interstitial H near the interface of amorphous HfO2 on amorphous In3GaZn2O8 (7.0 Å into the amorphous In3GaZn2O8 from interface 2, bonded to 1 O at charge +1, bonded to 2 In at charge -1, Fermi level at the VBM of amorphous In3GaZn2O8, against H2 molecules) was studied in r2SCAN (remark: one site in one model; its depth differs with its charge; not checked against measurements), where its formation energy (charge -1) equals 2.42 eV.
Within rev-vdW-DF2, the CH2CCCHCHC adsorbate on Ir(211) (remark: this method missed its lab check) is found to have a formation energy (against CH4(g) and H2(g)) of 5.24 eV.
Within optB88-vdW//rev-vdW-DF2, Mo(NH2)F4(ads) on β-Mo2N(001) (Mo/N-term.) (remark: the same calculation in rev-vdW-DF2 missed its lab check) is found to have a formation energy (against Mo(s), HF(g), NH3(g) and H2(g)) of -6.62 eV.
Within RPBE//rev-vdW-DF2, cyclo[C(C(CH)(CH3))CHCHC(CH3)CHCH] adsorbate on the (10-11) surface of ruthenium (remark: the same calculation in rev-vdW-DF2 missed its lab check) is found to have a formation energy (against CH4(g) and H2(g)) of 10.06 eV.
Within HISS, interstitial H near the interface of SiO2 on Si(001) (7.1 Å into the Si from interface 1, bonded to 2 Si at charge +1, bonded to 1 Si at charge -1, Fermi level at the VBM of Si, against H2 molecules) (remark: one site in one model; not checked against measurements) is found to have a formation energy (charge +1) of 0.68 eV and a formation energy (charge 0) of 1.87 eV.
Al/Co-terminated CoAl(110) with adsorbed CH3CH(CH3)NCH was studied in rev-vdW-DF2 (remark: this method missed its lab check), where its formation energy (against CH4(g), NH3(g) and H2(g)) equals 2.25 eV.
the N-for-O substitution in amorphous In-Zn oxide with 1 In to every 1 Zn (O site with original O–In bond lengths of 2.08, 2.09, 2.26 and 2.33 Å, EF at the CBM, referenced to ½N2 and ½O2) was studied in DD-PBE0 (remark: a learned potential made the glass; not checked against measurements, and a related check on crystals missed; a single hole may be bound too weakly; one site in one model), where its formation energy (charge 0) equals 5.20 eV.
the Al(N,N'-dimethylacetamidinate)(C2H5) fragment on Al/Sc-terminated Al3Sc(111) (Me-amd: N,N'-dimethylacetamidinate) was studied in optB88-vdW//rev-vdW-DF2 (remark: the same calculation in rev-vdW-DF2 missed its lab check), where its formation energy (against Al(s), CH4(g), NH3(g) and H2(g)) equals 3.15 eV.
Within RPBE//rev-vdW-DF2, CCHC adsorbed on Rh(111) precovered with 13.9 O per nm² (1.01 nm² cell) (remark: the same calculation in rev-vdW-DF2 missed its lab check on clean surfaces; the surface itself rearranges; the layer rearranges into a higher form than its reference, and a lower one may exist; an adsorbed state may be short-lived) is found to have a formation energy (against CH4(g) and H2(g)) of 8.73 eV and a change in adsorption energy from the clean surface (positive if weaker) of 3.83 eV.
O_i defect in amorphous In-Zn oxide, cation ratio In:Zn = 5:1 (at a site where it rests at charge 0 as a peroxide ion, with O bonded to In at 2.31 Å, In at 2.36 Å, In at 2.42 Å, and O bonded to Zn at 2.06 Å, In at 2.20 Å, In at 2.39 Å, Fermi level at the conduction band minimum, against ½O2) was studied in DD-PBE0 (remark: a learned potential made the glass; not checked against measurements, and a related check on crystals missed; a single hole may be bound too weakly; one site in one model; a lower form of another sort isn't counted), where its formation energy (charge -1) equals 0.50 eV.
Ru(C6H6) adsorbed on Al-terminated RuAl(100) was studied in RPBE//rev-vdW-DF2 (remark: the same calculation in rev-vdW-DF2 missed its lab check), where its formation energy (against Ru(s), CH4(g) and H2(g)) equals 6.81 eV.
Within r2SCAN+rVV10//rev-vdW-DF2, Hf/N-terminated HfN(100) with adsorbed Hf(NH2)Cl4 (remark: the same calculation in rev-vdW-DF2 missed its lab check; the program warned about an electronic state) is found to have a formation energy (against Hf(s), HCl(g), NH3(g) and H2(g)) of -12.38 eV.
SiI3 on the Si/Ti-terminated C54 TiSi2(131) surface (a < b < c setting) was studied in RPBE//rev-vdW-DF2 (remark: the same calculation in rev-vdW-DF2 missed its lab check; some starts fell apart, so it may be short-lived), where its formation energy (against HI(g), SiH4(g) and H2(g)) equals -3.32 eV.
Within HSE06 (relaxed in HSE06), an interstitial N2 molecule in amorphous Ga2O3 (mean over sites beside voids, Fermi level at the conduction band minimum, against N2 gas) (remark: a learned potential made the glass; not checked against measurements; without dispersion) is found to have a formation energy (charge 0) of 1.13 eV.
absorbed moisture (a single H2O, molecular or as two -OH groups) in amorphous indium-gallium-zinc oxide with a metal atom ratio of 5:1:6 (at a site beside a void where it rests at charge 0 as two hydroxyls, with O bonded to Zn at 2.09 Å, In at 2.27 Å, In at 2.30 Å, and O bonded to Zn at 1.96 Å, Zn at 2.05 Å, Zn at 2.23 Å, Fermi level at the conduction band minimum, against water vapour) was studied in HISS (remark: a learned potential made the glass; not checked against measurements, and a related check on crystals missed; without dispersion; one site in one model; includes a lasting rearrangement of the glass), where its formation energy (charge 0) equals -0.55 eV.
Within RPBE//rev-vdW-DF2, Al(iPr-amd)(CH3) adsorbed on Co(0001) (iPr-amd: N,N'-diisopropylacetamidinate) (remark: the same calculation in rev-vdW-DF2 missed its lab check) is found to have a formation energy (against Al(s), CH4(g), NH3(g) and H2(g)) of 8.37 eV.
Within HISS, an O vacancy near the interface of the (001) face of monoclinic HfO2 on amorphous SiO2 (1.9 Å into the amorphous SiO2 from interface 2, at a site bonded to 2 Si, Fermi level at the VBM of monoclinic HfO2, against O2 molecules) (remark: one site in one model; not checked against measurements) is found to have a formation energy (charge +1) of 3.93 eV and a formation energy (charge 0) of 5.52 eV.
F on O's site in amorphous Ga-Zn oxide (Ga:Zn = 1:5) (at an O site originally bonded to Ga at 1.87 Å, Zn at 2.02 Å, Zn at 2.03 Å, Zn at 2.12 Å, Fermi level at the conduction band minimum, against ½F2 and ½O2) was studied in r2SCAN (remark: a learned potential made the glass; not checked against measurements; one site in one model; the ion has left its site, so it's more like an interstitial near a neutral vacancy), where its formation energy (charge -1) equals 0.51 eV.
Within HSE06, self-trapped holes (a peroxide at charge +2) in amorphous In-Ga oxide (In:Ga = 2:1) (on atoms within a few Å of an O site at the top of the valence band, originally bonded to Ga at 1.86 Å, Ga at 1.87 Å, In at 2.15 Å, Fermi level at the conduction band minimum, against the perfect film) (remark: a learned potential made the glass; not checked against measurements, and a related check on crystals missed; one site in one model) is found to have a formation energy (charge +2) of 2.62 eV.
interstitial F in amorphous In-Ga oxide (In:Ga = 3:1) (at a site where it rests at charge -1 as a fluoride ion, with F bonded to Ga at 1.86 Å, In at 2.55 Å, Fermi level at the conduction band minimum, against ½F2) was studied in HISS (remark: a learned potential made the glass; not checked against measurements; one site in one model), where its formation energy (charge -1) equals -3.42 eV.
Within HSE06, fluorine substituting for oxygen in amorphous indium gallium zinc oxide (In:Ga:Zn = 2:1:2) (O site with Zn–O = 1.98 Å and In–O = 2.08, 2.09 Å before defect formation, EF = E_CBM, chemical potentials from ½F2 and ½O2) (remark: a learned potential made the glass; not checked against measurements; one site in one model) is found to have a formation energy (charge +1) of -1.37 eV and a formation energy (charge -1) of 0.24 eV.
nitrogen substituting for oxygen in amorphous indium gallium zinc oxide (In:Ga:Zn = 1:1:4) (O site originally coordinated by three Zn (1.91, 1.95, 1.96 Å) and one In (2.18 Å), EF at the CBM, referenced to ½N2 and ½O2) was studied in HSE06 (relaxed in HSE06) (remark: a learned potential made the glass; not checked against measurements, and a related check on crystals missed; one site in one model), where its formation energy (charge +1) equals 6.03 eV, its formation energy (charge 0) equals 4.92 eV and its formation energy (charge -1) equals 4.35 eV.
an interstitial N2 molecule in amorphous In-Ga-Zn oxide (In:Ga:Zn = 2:3:1) (at a site beside a void where it rests at charge 0 as an N2 molecule, with N bonded to no metal, and N bonded to no metal, Fermi level at the conduction band minimum, against N2 gas) was studied in HSE06 (relaxed in HSE06) (remark: a learned potential made the glass; not checked against measurements; without dispersion; one site in one model), where its formation energy (charge 0) equals 0.21 eV.
nitrogen substituting for oxygen in amorphous indium gallium zinc oxide (In:Ga:Zn = 3:1:1) (average over sites, Fermi energy at the conduction band bottom, with respect to ½N2 and ½O2) was studied in HSE06 (remark: a learned potential made the glass; not checked against measurements, and a related check on crystals missed), where its formation energy (charge +1) equals 5.16 eV and its formation energy (charge -1) equals 4.16 eV.